First-principles data

CaMg2As2 (space group P-3m1), elements: Ca and Mg by r²SCAN -> lowest Ca–Mg antisite pair formation energy 1.77 eV